Li2CaSiO4 (P3121), +2.4% uniaxial strain along [0001] | DFT-PBEsol | electron effective mass 0.62 m_0
rhombohedral ScBiAl2O6 (R3), +3% (0001) biaxial strain | DFT-PBE | electron effective mass 0.65 m_0
trigonal Mn2Sb2Te5 (P-3m1), +4.5% [1-100]/[0001] shear strain | HSEsol | net magnetization 1.11 Bohr magnetons per atom
MnFeCo2Ni4 (Pmm2) | PET-OMat-S (machine-learned potential) | mean atomic volume 11.1 Å³/atom
orthorhombic WMoCo2Al4 (Pmm2) | DFT-PBE (remark: not the ground state) | density of states within about 0.2 eV of the Fermi energy 0.797 states/eV per atom | spin polarization near EF 6.34 % | maximum local spin moment 0.991 μ_B
trigonal In3AsSb2 (P3m1) | DFT-PBEsol (remark: doubtful) | density of states within about 0.2 eV of the Fermi energy 0.040 states/eV per atom
MoReS4, 2D form | MS2 | vacuum work function 4.54 eV
tetragonal TlReS4 (I4_1/amd), under 2 GPa | DFT-PBE | lattice constant a 6.469 Å | c-axis lattice parameter 16.26 Å | density 5.063 g/cm³ | avg. NN distance rNN 2.322 Å | shortest S–X distance (X in the first shell) 2.147 Å | longest S bond length in the first coordination shell 2.147 Å
trigonal InGa7P8 (P3m1), +3% biaxial strain in (0001), no Poisson relaxation | HSE06@PBE | computed band gap Eg 1.40 eV
rhombohedral ZrNbCN (R3m), +1% (0001) biaxial strain | DFT-PBEsol | density of states within about 0.2 eV of the Fermi energy 0.338 states/eV per atom | Fermi-surface average of vF 6.708 10⁵ m/s | energy difference ΔE with respect to the unstrained lattice 3.688 meV per atom | average in-plane normal stress (+ tensile, − compressive) 5.258 GPa
NiCo2B (Pnma), +0.75% biaxial strain in the (001) plane | DFT-PBEsol | lattice constant a 5.193 Å | b lattice parameter 6.577 Å | c-axis lattice parameter 4.264 Å | density 8.546 g/cm³ | avg. NN distance rNN 2.016 Å | shortest Ni–X distance (X in the first shell) 2.012 Å
tetragonal Sr2NbTiO6 (P4/mmm), ε_[001] = +2%, uniaxial | r2SCAN+SOC | density of states within about 0.2 eV of the Fermi energy 0.208 states/eV per atom